Computed values

r2SCAN with spin–orbit coupling run on Ba3SrSn2O6 (space group P-3m1, #164), p-type transport finished: Seebeck coefficient (1e+18 cm⁻³ doping, 300 K) = 496 μV K⁻¹, Seebeck coefficient (1e+19 cm⁻³ doping, 300 K) = 301 μV K⁻¹, Seebeck coefficient (1e+20 cm⁻³ doping, 300 K) = 130 μV K⁻¹, Seebeck coefficient (1e+21 cm⁻³ doping, 300 K) = 41 μV K⁻¹
r2SCAN with spin–orbit coupling run on TaO(PO4) (space group Pnma, #62), electron carriers finished: Seebeck coefficient (1e+18 cm⁻³ doping, 300 K) = -638 μV K⁻¹, Seebeck coefficient (1e+19 cm⁻³ doping, 300 K) = -441 μV K⁻¹, Seebeck coefficient (1e+20 cm⁻³ doping, 300 K) = -254 μV K⁻¹, Seebeck coefficient (1e+21 cm⁻³ doping, 300 K) = -78 μV K⁻¹
r2SCAN with spin–orbit coupling run on In2Se3 (space group P-3m1, #164), p-type transport (remark: The undoped crystal's own electrons and holes change the coefficient by 10 μV/K or more up to 10¹⁸ per cm³ at 300 K, up to 10²⁰ at 600 K and up to 10²⁰ at 900 K, and the second set's often at heavier doping and lower temperature too. Those values, of which some even have their sign reversed, hang on the gap, and on giving electrons and holes the same relaxation time. r2SCAN usually makes a gap too narrow. HSE06 gives these bands a gap of 0.60 eV) finished: Seebeck coefficient (1e+18 cm⁻³ doping, 300 K) = 555 μV K⁻¹, Seebeck coefficient (1e+19 cm⁻³ doping, 300 K) = 486 μV K⁻¹, Seebeck coefficient (1e+20 cm⁻³ doping, 300 K) = 290 μV K⁻¹, Seebeck coefficient (1e+21 cm⁻³ doping, 300 K) = 104 μV K⁻¹
r2SCAN with spin–orbit coupling run on CdPd3O4 (space group Pm-3n, #223), p-type transport (remark: The undoped crystal's own electrons and holes change the coefficient by 10 μV/K or more up to 10²⁰ per cm³ at 300 K, up to 10²¹ at 600 K and up to 10²¹ at 900 K, and the second set's often at heavier doping and lower temperature too. Those values, of which some even have their sign reversed, hang on the overlap, and on giving electrons and holes the same relaxation time. r2SCAN can close a real gap) finished: Seebeck coefficient (1e+18 cm⁻³ doping, 300 K) = -11 μV K⁻¹, Seebeck coefficient (1e+19 cm⁻³ doping, 300 K) = -8 μV K⁻¹, Seebeck coefficient (1e+20 cm⁻³ doping, 300 K) = 14 μV K⁻¹, Seebeck coefficient (1e+21 cm⁻³ doping, 300 K) = 74 μV K⁻¹
r2SCAN with spin–orbit coupling run on SrB2C2 (space group I4/mcm), electrons (remark: The undoped crystal's own electrons and holes change the coefficient by 10 μV/K or more up to 10¹⁸ per cm³ at 600 K and up to 10¹⁹ at 900 K, and the second set's often at heavier doping and lower temperature too. Those values, of which some even have their sign reversed, hang on the gap, and on giving electrons and holes the same relaxation time. r2SCAN usually makes a gap too narrow. HSE06 gives these bands a gap of 0.85 eV) finished: Seebeck coefficient (1e+18 cm⁻³ doping, 300 K) = -517 μV K⁻¹, Seebeck coefficient (1e+19 cm⁻³ doping, 300 K) = -320 μV K⁻¹, Seebeck coefficient (1e+20 cm⁻³ doping, 300 K) = -136 μV K⁻¹, Seebeck coefficient (1e+21 cm⁻³ doping, 300 K) = -36 μV K⁻¹
HSE06 with spin–orbit coupling run on Sr3CaO4 (space group Cmmm), holes finished: Seebeck coefficient (1e+18 cm⁻³ doping, 300 K) = 667 μV K⁻¹, Seebeck coefficient (1e+19 cm⁻³ doping, 300 K) = 470 μV K⁻¹, Seebeck coefficient (1e+20 cm⁻³ doping, 300 K) = 285 μV K⁻¹, Seebeck coefficient (1e+21 cm⁻³ doping, 300 K) = 148 μV K⁻¹
r2SCAN with spin–orbit coupling run on Sc2P3N7 (space group P-421m), electrons finished: Seebeck coefficient (1e+18 cm⁻³ doping, 300 K) = -522 μV K⁻¹, Seebeck coefficient (1e+19 cm⁻³ doping, 300 K) = -325 μV K⁻¹, Seebeck coefficient (1e+20 cm⁻³ doping, 300 K) = -146 μV K⁻¹, Seebeck coefficient (1e+21 cm⁻³ doping, 300 K) = -36 μV K⁻¹
HSE06 with spin–orbit coupling run on BaPtGe (space group P213), holes finished: Seebeck coefficient (1e+18 cm⁻³ doping, 300 K) = 6 μV K⁻¹, Seebeck coefficient (1e+19 cm⁻³ doping, 300 K) = 6 μV K⁻¹, Seebeck coefficient (1e+20 cm⁻³ doping, 300 K) = 6 μV K⁻¹, Seebeck coefficient (1e+21 cm⁻³ doping, 300 K) = 6 μV K⁻¹
HSE06 with spin–orbit coupling run on BaPt(PO4)2 (space group C2/m, #12), electron carriers finished: Seebeck coefficient (1e+18 cm⁻³ doping, 300 K) = -692 μV K⁻¹, Seebeck coefficient (1e+19 cm⁻³ doping, 300 K) = -494 μV K⁻¹, Seebeck coefficient (1e+20 cm⁻³ doping, 300 K) = -298 μV K⁻¹, Seebeck coefficient (1e+21 cm⁻³ doping, 300 K) = -116 μV K⁻¹
r2SCAN with spin–orbit coupling run on Ba(N3)2 (space group P2_1/m, #11), electron carriers finished: Seebeck coefficient (1e+18 cm⁻³ doping, 300 K) = -562 μV K⁻¹, Seebeck coefficient (1e+19 cm⁻³ doping, 300 K) = -364 μV K⁻¹, Seebeck coefficient (1e+20 cm⁻³ doping, 300 K) = -174 μV K⁻¹, Seebeck coefficient (1e+21 cm⁻³ doping, 300 K) = -33 μV K⁻¹
r2SCAN with spin–orbit coupling run on LiSr3NbO6 (space group R-3c, #167), p-type transport finished: Seebeck coefficient (1e+18 cm⁻³ doping, 300 K) = 725 μV K⁻¹, Seebeck coefficient (1e+19 cm⁻³ doping, 300 K) = 527 μV K⁻¹, Seebeck coefficient (1e+20 cm⁻³ doping, 300 K) = 330 μV K⁻¹, Seebeck coefficient (1e+21 cm⁻³ doping, 300 K) = 146 μV K⁻¹
HSE06 with spin–orbit coupling run on Ga5As3S3 (space group Pmm2, #25), electron carriers finished: Seebeck coefficient (1e+18 cm⁻³ doping, 300 K) = -270 μV K⁻¹, Seebeck coefficient (1e+19 cm⁻³ doping, 300 K) = -115 μV K⁻¹, Seebeck coefficient (1e+20 cm⁻³ doping, 300 K) = -50 μV K⁻¹
HSE06 with spin–orbit coupling run on Rb2PtI6 (space group Fm-3m), electrons finished: Seebeck coefficient (1e+18 cm⁻³ doping, 300 K) = -447 μV K⁻¹, Seebeck coefficient (1e+19 cm⁻³ doping, 300 K) = -254 μV K⁻¹, Seebeck coefficient (1e+20 cm⁻³ doping, 300 K) = -94 μV K⁻¹, Seebeck coefficient (1e+21 cm⁻³ doping, 300 K) = -22 μV K⁻¹
r2SCAN with spin–orbit coupling run on BaMgSi (space group Pnma, #62), electron carriers (remark: The undoped crystal's own electrons and holes change the coefficient by 10 μV/K or more up to 10¹⁸ per cm³ at 300 K, up to 10¹⁹ at 600 K and up to 10²⁰ at 900 K, and the second set's often at heavier doping and lower temperature too. Those values, of which some even have their sign reversed, hang on the gap, and on giving electrons and holes the same relaxation time. r2SCAN usually makes a gap too narrow. HSE06 gives these bands a gap of 0.37 eV) finished: Seebeck coefficient (1e+18 cm⁻³ doping, 300 K) = -420 μV K⁻¹, Seebeck coefficient (1e+19 cm⁻³ doping, 300 K) = -279 μV K⁻¹, Seebeck coefficient (1e+20 cm⁻³ doping, 300 K) = -107 μV K⁻¹, Seebeck coefficient (1e+21 cm⁻³ doping, 300 K) = -37 μV K⁻¹
HSE06 with spin–orbit coupling run on LuOBr (space group P4/nmm, #129), electron carriers finished: Seebeck coefficient (1e+18 cm⁻³ doping, 300 K) = -436 μV K⁻¹, Seebeck coefficient (1e+19 cm⁻³ doping, 300 K) = -241 μV K⁻¹, Seebeck coefficient (1e+20 cm⁻³ doping, 300 K) = -82 μV K⁻¹, Seebeck coefficient (1e+21 cm⁻³ doping, 300 K) = -25 μV K⁻¹
r2SCAN with spin–orbit coupling run on SrCaZnSb2 (space group Cmc21), electrons (remark: The undoped crystal's own electrons and holes change the coefficient by 10 μV/K or more up to 10¹⁹ per cm³ at 600 K and up to 10¹⁹ at 900 K, and the second set's often at heavier doping and lower temperature too. Those values hang on the gap, and on giving electrons and holes the same relaxation time. r2SCAN usually makes a gap too narrow. HSE06 gives these bands a gap of 0.42 eV) finished: Seebeck coefficient (1e+18 cm⁻³ doping, 300 K) = -382 μV K⁻¹, Seebeck coefficient (1e+19 cm⁻³ doping, 300 K) = -194 μV K⁻¹, Seebeck coefficient (1e+20 cm⁻³ doping, 300 K) = -59 μV K⁻¹
r2SCAN with spin–orbit coupling run on KCN (space group Pmmn, #59), electron carriers finished: Seebeck coefficient (1e+18 cm⁻³ doping, 300 K) = -549 μV K⁻¹, Seebeck coefficient (1e+19 cm⁻³ doping, 300 K) = -352 μV K⁻¹, Seebeck coefficient (1e+20 cm⁻³ doping, 300 K) = -170 μV K⁻¹, Seebeck coefficient (1e+21 cm⁻³ doping, 300 K) = -69 μV K⁻¹
r2SCAN with spin–orbit coupling run on BaSiO3 (space group C2/c, #15), electron carriers finished: Seebeck coefficient (1e+18 cm⁻³ doping, 300 K) = -398 μV K⁻¹, Seebeck coefficient (1e+19 cm⁻³ doping, 300 K) = -208 μV K⁻¹, Seebeck coefficient (1e+20 cm⁻³ doping, 300 K) = -66 μV K⁻¹
r2SCAN with spin–orbit coupling run on CsC2N5 (space group C2/c, #15), electron carriers (remark: The electrons are so heavy that they may hop rather than move in bands, which the calculation assumes) finished: Seebeck coefficient (1e+18 cm⁻³ doping, 300 K) = -704 μV K⁻¹, Seebeck coefficient (1e+19 cm⁻³ doping, 300 K) = -505 μV K⁻¹, Seebeck coefficient (1e+20 cm⁻³ doping, 300 K) = -308 μV K⁻¹, Seebeck coefficient (1e+21 cm⁻³ doping, 300 K) = -119 μV K⁻¹
r2SCAN with spin–orbit coupling run on Ba2P2S6 (space group P2_1/c, #14), electron carriers finished: Seebeck coefficient (1e+18 cm⁻³ doping, 300 K) = -659 μV K⁻¹, Seebeck coefficient (1e+19 cm⁻³ doping, 300 K) = -461 μV K⁻¹, Seebeck coefficient (1e+20 cm⁻³ doping, 300 K) = -263 μV K⁻¹, Seebeck coefficient (1e+21 cm⁻³ doping, 300 K) = -76 μV K⁻¹
r2SCAN with spin–orbit coupling run on Ga2AlN3 (space group Imm2), holes finished: Seebeck coefficient (1e+18 cm⁻³ doping, 300 K) = 618 μV K⁻¹, Seebeck coefficient (1e+19 cm⁻³ doping, 300 K) = 422 μV K⁻¹, Seebeck coefficient (1e+20 cm⁻³ doping, 300 K) = 243 μV K⁻¹, Seebeck coefficient (1e+21 cm⁻³ doping, 300 K) = 104 μV K⁻¹
r2SCAN with spin–orbit coupling run on Ga3PTe3 (space group Cm, #8), p-type transport (remark: The undoped crystal's own electrons and holes change the coefficient by 10 μV/K or more up to 10¹⁹ per cm³ at 300 K, up to 10²⁰ at 600 K and up to 10²⁰ at 900 K, and the second set's often at heavier doping and lower temperature too. Those values, of which some even have their sign reversed, hang on the gap, and on giving electrons and holes the same relaxation time. r2SCAN usually makes a gap too narrow. HSE06 gives these bands a gap of 0.38 eV) finished: Seebeck coefficient (1e+18 cm⁻³ doping, 300 K) = -10 μV K⁻¹, Seebeck coefficient (1e+19 cm⁻³ doping, 300 K) = 203 μV K⁻¹, Seebeck coefficient (1e+20 cm⁻³ doping, 300 K) = 119 μV K⁻¹, Seebeck coefficient (1e+21 cm⁻³ doping, 300 K) = 25 μV K⁻¹
HSE06 with spin–orbit coupling run on ordered HgSe0.8S0.2 (space group R3m, #160), electron carriers finished: Seebeck coefficient (1e+18 cm⁻³ doping, 300 K) = -85 μV K⁻¹, Seebeck coefficient (1e+19 cm⁻³ doping, 300 K) = -45 μV K⁻¹
r2SCAN with spin–orbit coupling run on CdGa2SnAs4 (space group I-42m, #121), electron carriers (remark: The undoped crystal's own electrons and holes change the coefficient by 10 μV/K or more up to 10¹⁸ per cm³ at 600 K and up to 10¹⁸ at 900 K, and the second set's often at heavier doping and lower temperature too. Those values hang on the gap, and on giving electrons and holes the same relaxation time. r2SCAN usually makes a gap too narrow. HSE06 gives these bands a gap of 0.57 eV) finished: Seebeck coefficient (1e+18 cm⁻³ doping, 300 K) = -89 μV K⁻¹, Seebeck coefficient (1e+19 cm⁻³ doping, 300 K) = -35 μV K⁻¹
r2SCAN with spin–orbit coupling run on Sr3Ca3SnS8 (space group R-3m, #166), p-type transport finished: Seebeck coefficient (1e+18 cm⁻³ doping, 300 K) = 561 μV K⁻¹, Seebeck coefficient (1e+19 cm⁻³ doping, 300 K) = 365 μV K⁻¹, Seebeck coefficient (1e+20 cm⁻³ doping, 300 K) = 185 μV K⁻¹, Seebeck coefficient (1e+21 cm⁻³ doping, 300 K) = 82 μV K⁻¹
r2SCAN with spin–orbit coupling run on LaY3S6 (space group P21/m), electrons finished: Seebeck coefficient (1e+18 cm⁻³ doping, 300 K) = -468 μV K⁻¹, Seebeck coefficient (1e+19 cm⁻³ doping, 300 K) = -273 μV K⁻¹, Seebeck coefficient (1e+20 cm⁻³ doping, 300 K) = -105 μV K⁻¹, Seebeck coefficient (1e+21 cm⁻³ doping, 300 K) = -20 μV K⁻¹
r2SCAN with spin–orbit coupling run on Heusler LiAg2In, electron carriers (remark: The undoped crystal's own electrons and holes change the coefficient by 10 μV/K or more up to 10²¹ per cm³ at 300 K, up to 10²¹ at 600 K and up to 10²¹ at 900 K, and the second set's often at heavier doping and lower temperature too. Those values, of which some even have their sign reversed, hang on the overlap, and on giving electrons and holes the same relaxation time. r2SCAN can close a real gap) finished: Seebeck coefficient (1e+18 cm⁻³ doping, 300 K) = 0 μV K⁻¹, Seebeck coefficient (1e+19 cm⁻³ doping, 300 K) = 0 μV K⁻¹, Seebeck coefficient (1e+20 cm⁻³ doping, 300 K) = 0 μV K⁻¹, Seebeck coefficient (1e+21 cm⁻³ doping, 300 K) = 0 μV K⁻¹
HSE06 with spin–orbit coupling run on Bi2MoO6 (space group Pca2_1, #29), electron carriers finished: Seebeck coefficient (1e+18 cm⁻³ doping, 300 K) = -573 μV K⁻¹, Seebeck coefficient (1e+19 cm⁻³ doping, 300 K) = -377 μV K⁻¹, Seebeck coefficient (1e+20 cm⁻³ doping, 300 K) = -197 μV K⁻¹, Seebeck coefficient (1e+21 cm⁻³ doping, 300 K) = -64 μV K⁻¹
HSE06 with spin–orbit coupling run on Y3In3ZrSe8 (space group R-3m, #166), electron carriers finished: Seebeck coefficient (1e+18 cm⁻³ doping, 300 K) = -511 μV K⁻¹, Seebeck coefficient (1e+19 cm⁻³ doping, 300 K) = -314 μV K⁻¹, Seebeck coefficient (1e+20 cm⁻³ doping, 300 K) = -127 μV K⁻¹, Seebeck coefficient (1e+21 cm⁻³ doping, 300 K) = -35 μV K⁻¹
HSE06 with spin–orbit coupling run on Na2SiO3 (space group Cmc2_1, #36), electron carriers finished: Seebeck coefficient (1e+18 cm⁻³ doping, 300 K) = -398 μV K⁻¹, Seebeck coefficient (1e+19 cm⁻³ doping, 300 K) = -208 μV K⁻¹, Seebeck coefficient (1e+20 cm⁻³ doping, 300 K) = -66 μV K⁻¹
r2SCAN with spin–orbit coupling run on CdIn2SnAs4 (space group I-42m, #121), electron carriers (remark: The undoped crystal's own electrons and holes change the coefficient by 10 μV/K or more up to 10¹⁸ per cm³ at 600 K and up to 10¹⁸ at 900 K, and the second set's often at heavier doping and lower temperature too. Those values hang on the gap, and on giving electrons and holes the same relaxation time. r2SCAN usually makes a gap too narrow. HSE06 gives these bands a gap of 0.30 eV) finished: Seebeck coefficient (1e+18 cm⁻³ doping, 300 K) = -62 μV K⁻¹, Seebeck coefficient (1e+19 cm⁻³ doping, 300 K) = -34 μV K⁻¹
r2SCAN with spin–orbit coupling run on SrAl2GeO6 (space group C2/c, #15), p-type transport finished: Seebeck coefficient (1e+18 cm⁻³ doping, 300 K) = 596 μV K⁻¹, Seebeck coefficient (1e+19 cm⁻³ doping, 300 K) = 399 μV K⁻¹, Seebeck coefficient (1e+20 cm⁻³ doping, 300 K) = 209 μV K⁻¹, Seebeck coefficient (1e+21 cm⁻³ doping, 300 K) = 71 μV K⁻¹